DFT results

Crystal & Space group & Case & Theory & Remark & Result \\
\hline
AsH3 adsorbed on Mo(110), with half a layer of O in threefold hollows (2×1) & - & coverage 0.89 per nm², reacted: split into AsH (on Mo) and 2 × H (on Mo), 2 As-H bonds opened & rev-vdW-DF2 & not checked against measurements; other products may be lower & reaction energy for chemisorption from the gas, with reaction at the surface (negative = exothermic) -1.88 eV \\
adsorbate-free Ru (0001) facet & - & surface Ru atom (bonded to 9 Ru, and to C of the adsorbate; level with the adsorbate-free surface's top heavy atom; one of 3 alike) beside intact adsorbed benzene, coverage 0.99 per nm² & PBEsol ΔSCF on r2SCAN+rVV10 geometries & its lab check passed, but had no case like this & Ru 3d5/2 XPS peak position on a Fermi-referenced binding-energy scale calibrated with one measured line 279.77 eV; ΔBE(Ru 3d5/2) vs. the substrate peak -0.23 eV \\
free-standing (110) slab of monoclinic (P21/c) Hf₀.₅Zr₀.₅O₂ with 6 cation layers & - & Hf and Zr in alternate planes, bare & r2SCAN on r2SCAN+rVV10 geometries & not checked against measurements & surface energy γ (mean of both faces) 1.56 J/m2; energy with respect to the bulk monoclinic (P21/c) phase 621.8 meV per cation; bulk energy difference ΔE, parent phase minus monoclinic (P21/c) phase 0.3 meV per cation; magnitude of the vacuum potential step across the slab 0.02 eV \\
the reaction Co(tmeda)Cl2* → Co(CH3N(CH3)CH2CHN(CH3)CH3)Cl2* + H* on Al/Co-terminated CoAl(110) & - & tmeda: tetramethylethylenediamine & harmonic transition-state theory on r2SCAN+rVV10//rev-vdW-DF2 & the same calculation in rev-vdW-DF2 missed its lab check on barriers; the energy of spin polarization is rev-vdW-DF2's; may be off by tenths of an eV, from the treatment of spin; may be too high, as its change with spin is borrowed; the slab's lower magnetic state isn't used & log₁₀ of the forward rate constant kf (s⁻¹) at 200 °C -1.8; log₁₀ of the forward rate constant kf (s⁻¹) at 300 °C 0.5; log₁₀ of the forward rate constant kf (s⁻¹) at 400 °C 2.2; log10 kb (s⁻¹ per site, unit coverages) at 300 °C -7.1 \\
gaseous YMe2⁺ & - & cation of: dimethylyttrium & ωB97M-V//ωB97X-D3(BJ) & - & spin multiplicity of the ground state 1 \\
an isolated pair of neutral Li and I atoms & - & lowest electronic state found, relative to the separate atoms & scalar-relativistic PBE0 & not checked against measurements & energy relative to the separated atoms at R = 1.4 Å 7.582 eV; energy relative to the separated atoms at R = 1.5 Å 4.149 eV; energy relative to the separated atoms at R = 1.6 Å 1.627 eV; energy relative to the separated atoms at R = 1.8 Å -1.484 eV; energy relative to the separated atoms at R = 2 Å -2.975 eV \\
gaseous BClI & - & name: chloroiodoboron & ωB97M-V//ωB97X-D3(BJ) & - & B 2p contribution to the orbital from which the electron is removed in vertical ionisation 33 %; B 2s contribution to the orbital from which the electron is removed in vertical ionisation 24 %; I 5p contribution to the orbital from which the electron is removed in vertical ionisation 21 %; Cl 3p contribution to the orbital from which the electron is removed in vertical ionisation 13 %; contribution from outside the free atoms' occupied shells to the orbital emptied by vertical ionisation 9 %; r.m.s. radius of the orbital that loses an electron on vertical ionisation 1.8 Å \\
gas-phase ligand exchange Cu(dmap)2 + Si2H6 → CuH(dmap) + CH3N(CH3)CH2CH(CH3)OSiH2SiH3 & - & dmap: 1-dimethylamino-2-propoxide & PBE0-D3(BJ)//ωB97X-D3(BJ) & not checked against measurements & ΔrH(298 K) 54.5 kJ/mol \\
CH₂C* → CH₂* + C* on Pt(111) & - & - & RPBE//rev-vdW-DF2 & not checked against measurements & energy of reaction with all species adsorbed separately 0.72 eV \\
substitutional chlorine impurity (Cl_O) in amorphous InGaZnO₄ prepared by melt quenching at 270 K/ps & - & at an O site originally bonded to Ga at 1.82 Å, Ga at 1.84 Å, In at 2.31 Å, Fermi level at the conduction band minimum, against ½Cl2 and ½O2 & DD-PBE0 & a learned potential made the glass; not checked against measurements; one site in one model; may include the glass's own relaxation & formation energy at charge +1 2.99 eV \\
a-SiO₂ (4.1 OH/nm²) & - & band of the O-H stretch of weakly hydrogen-bonded OH bonded to Si (one mode per cell), 1.5 nm² cell & HSE06-D3(BJ) & not checked against measurements; one small patch, and a learned potential made the glass & IR intensity per cell with the field normal to the surface 4.9 km/mol \\
adsorbate-free amorphous HfO₂ & - & reaction MoCl5 → MoCl4* + Cl* at a full inhibitor layer of aniline (bound by aniline → C6H6N* + H*; 1.7 per nm²), less one molecule per cell,, 1.19 nm² cell, gas at 10 Pa & transition-state theory on r2SCAN+rVV10 & not checked against measurements; one patch of a glass that a learned potential made; the reference layer relaxed to a lower form; with estimated vibrations & log10 of the first-order pre-exponential factor for reaction of the adsorbed species in s⁻¹ at 400 °C 13.5; base-10 logarithm of the unimolecular rate constant from the adsorbed state in s⁻¹ at 400 °C 9.2 \\
dimerized (100) surface of Si₀.₅Ge₀.₅ with (2×1) periodicity and one hydrogen atom adsorbed on each dimer atom & - & C atom (in C4H9O; bonded to 3 H and C) of reacted butanal (turned into C4H9O (with H from the slab, on Si)), coverage 0.82 per nm² & r2SCAN+rVV10 & one random arrangement of the alloy; other products may be lower & r(C-H) 1.09 Å; interatomic distance between bonded C atoms 1.52 Å; height above the topmost non-hydrogen atom of the adsorbate-free surface 3.5 Å \\
amorphous In-Ga-Zn-O (In:Ga:Zn = 2:3:1) & - & In atom (neighbours O at 2.07, 2.08, 2.11, 2.20, 2.27 and 2.35 Å; nearest metal In at 3.03 Å; 3.05 Å from the defect) at interstitial H (charge +1; as a hydroxyl; nearest metals In at 2.7 Å, In at 2.8 Å, In at 2.9 Å, In at 2.9 Å and In at 3.0 Å) & r2SCAN ΔSCF & not checked against measurements; a learned potential made the glass; without the cell's charged background, about 0.2 eV higher per unit of positive charge & In 3d chemical shift in binding energy, referenced to the average of all In sites in the defect-free film 0.07 eV \\
CF₄ adsorbed on Cl-terminated Si(100)-(2×1) with one Cl per dimer atom & - & coverage 0.85 per nm², intact & r2SCAN+rVV10 & - & surface distortion energy 0.00 eV; ΔE_def of the adsorbate 0.00 eV; adsorbate-slab interaction energy, excluding deformation energies -0.16 eV; nonlocal correlation contribution to the adsorption energy (dispersion) -0.11 eV; ΔZPVE upon adsorption 0.01 eV; largest harmonic wavenumber of the adsorbed species 1241 cm⁻¹ \\
electron-attachment-induced CO loss from gas-phase W(CO)(NO) giving W(NO)⁻ & - & - & B2GP-PLYP-D3(BJ)//ωB97X-D3(BJ) & not checked against measurements; spin-contaminated; a ground state's spin is unsure & thermodynamic threshold energy at 0 K 0.08 eV \\
slab model of the orthorhombic Pbcn ZrO₂ (110) surface (free-standing, 3 cation layers) & - & indexed on a 5.0 × 5.6 × 5.2 Å cell, bare & one-shot HSE06 on r2SCAN+rVV10 orbitals and geometries & not checked against measurements & bulk energy difference ΔE, parent phase minus monoclinic (P21/c) phase 108.6 meV per cation \\
CCHCHCHCCHO(ads) → CCHCHCHC(ads) + HCO(ads) on Ir(211) & - & - & optB88-vdW//rev-vdW-DF2 & not checked against measurements & energy of reaction with all species adsorbed separately -0.64 eV \\
a-SiOCN (11 at.% H, Si₄₀O₄₀N₁₈C₁₀H₁₄ supercell) & - & one Kr atom, at one cell's bottleneck, in a ring of 9 Si, 2 C, 4 N and 3 O atoms, centred 1.82 Å from the nearest atom of the undisturbed glass, closest contact Kr to H 2.44 Å, at the transition state & r2SCAN+rVV10 & the glass is a bond-switching model & maximum guest harmonic frequency in the frozen-host approximation 190 cm⁻¹; harmonic wavenumber ν̃ of the 2nd highest guest mode in a rigid glass matrix 120 cm⁻¹ \\
tetragonal W₅Si₃ & I4/mcm & Cl interstitial defect & r2SCAN meta-GGA & a host atom left its site as it relaxed & relaxation volume V_rel calculated with a supercell of 192 lattice sites 19.8 Å3; nearest defect atom–Si distance 2.12 Å; Bader charge on the Cl point-defect atom -1.10 e \\
the aqueous cleavage of the Si-O bond of Si(OH)3-OC2H5 (a cluster model of deposited SiO2) by HF2⁻ & - & 3 further explicit waters, etchant at 1 mol/L, associative path & PBE0-D3(BJ)/SMD//B3LYP-D4 & this method missed its lab check; the change with temperature is unreliable & log10 of the Eyring rate constant per bond (s⁻¹) at 80 °C and 1 M etchant 3.5 \\
antipolar orthorhombic (Pbca) HfO2 with Y on 3.12% of the cation sites and Ta on 3.12% of the cation sites & - & stress-free, one quasi-random Hf30YTaO64 cell & r2SCAN+rVV10 & - & effective number of nearest neighbors of Y 6.9; average length of bonds to Y 2.259 Å; effective number of nearest neighbors of Hf 6.8; average length of bonds to Hf 2.134 Å; effective number of nearest neighbors of Ta 6.7; average length of bonds to Ta 2.050 Å \\
gas-phase reaction BBr3 + HF → BFBr2 + HBr & - & - & transition-state theory on ωB97M-V//PBE0-D3(BJ) & not checked against measurements; the barrier from the reactants' complex may be much higher & log10 of the rate per molecule in s⁻¹ at a co-reactant partial pressure of 100 Pa and 200 °C -2.8; log10 of the rate per molecule in s⁻¹ at a co-reactant partial pressure of 100 Pa and 300 °C -1.7; log10 of the rate per molecule in s⁻¹ at a co-reactant partial pressure of 100 Pa and 400 °C -1.0 \\
reaction Ti(C2H5)CpCl2* → Ti(C2H4)CpCl2* + H* on Al-terminated γ-TiAl(110) & - & - & optB88-vdW//rev-vdW-DF2 & the same calculation in rev-vdW-DF2 missed its lab check; the barrier may be too low, as DFT didn't follow the whole path; the barrier may be far too high, as the path may not begin at the reactant's lowest pose & forward activation barrier from the adsorbed reactant 0.99 eV \\
amorphous In-Ga-Zn-O (In:Ga:Zn = 3:1:2) & - & Ga atom (bonded to 5 O; to 4 O without the defect; 2.94 Å from the defect) at interstitial H (charge +1; as a hydroxyl; nearest metals In at 2.6 Å, In at 2.6 Å, In at 2.7 Å, Ga at 2.8 Å and Ga at 2.9 Å) & r2SCAN meta-GGA & not checked against measurements; a learned potential made the glass; without the cell's charged background, about 0.2 eV higher per unit of positive charge; with the core hole its sign may differ & initial-state Ga 1s core-level shift (CLS) from the mean Ga binding energy in the defect-free film 0.31 eV; initial-state Ga 1s core-level binding energy shift relative to the same atom in the defect-free structure -0.05 eV \\
amorphous In-Ga-Zn-O (In:Ga:Zn = 10:1:1) & - & O atom (bonded to 4 In at 2.08 to 2.27 Å), defect-free, quenched sample 1 & HSE06 on r2SCAN geometries & such values missed their lab check; a learned potential made the glass & ¹⁷O quadrupolar coupling constant C_Q 2.10 MHz \\
O₂Ge≡Ge• centre near the GeO₂/Ge(001) interface, model 2 & - & 1.1 Å into the amorphous GeO2 from interface 1, total charge 0, reaction: Ge• + HF → Ge-F + H & RPBE & one path at one site in one model; an end point may not be fully relaxed; the path dips below its start; not checked against measurements & EIS − E(DB⁰) − E(HF, gas) 0.31 eV \\
cyclo[CH(SiH)CHCHCHCH] adsorbed on Si-terminated C49-TiSi2(021) (axes a < c < b) & - & - & rev-vdW-DF2 & - & q_Bader(ads) -0.98 e; work function change upon adsorption at one adsorbate per 1.36 nm² -0.54 eV; highest-frequency harmonic mode of the adsorbate 3114 cm⁻¹ \\
amorphous Ga-Zn oxide (Ga:Zn = 2:1) & - & O atom (neighbours Ga at 1.86 Å (which has 4 O), Ga at 1.86 Å (4 O), Ga at 1.99 Å (4 O); 2.73 Å from the defect) at an O vacancy (charge +1; the missing O was bonded to 2 Ga and 1 Zn; nearest metals Zn at 1.6 Å, Ga at 1.7 Å, Ga at 3.1 Å, Ga at 3.3 Å and Ga at 3.3 Å) & HSE06 on r2SCAN geometries & a learned potential made the glass; this form is never the stable one in HSE06 & s-channel spin population in the atom's projector augmented-wave sphere 0.013 electrons; p spin population ρp inside the atom's PAW sphere 0.046 electrons \\
gaseous TeHCl & - & name: chlorohydridotellurium & PBE0-D3(BJ)//ωB97X-D3(BJ) & not checked against measurements & vertical IP 8.89 eV; IP_ad 8.85 eV; electron affinity (vertical) 0.72 eV; vertical detachment energy (VDE) of the anion 2.73 eV \\
one Y atom on free-standing monolayer 1H-WS2 with two neighbouring empty S columns & - & at the transition state for passing through & r2SCAN+rVV10 & - & d⊥ from the sheet mid-plane 0.66 Å; atoms-in-molecules (AIM) charge on Y 1.67 e; local magnetic moment on the Y atom from Hirshfeld partitioning 0.04 μ_B; total spin moment M_tot 1 μ_B; shortest Y-S distance 2.71 Å; shortest Y-W distance 2.76 Å \\
Sc-doped wurtzite GaN with Sc on 16.7% of cation sites & - & stress-free, one quasi-random Ga40Sc8N48 cell & DFT (PBEsol) & the same calculation in r2SCAN+rVV10 missed its lab check & ε∞ perpendicular to c 6.05; extraordinary component of the high-frequency dielectric tensor, E ∥ c 6.25 \\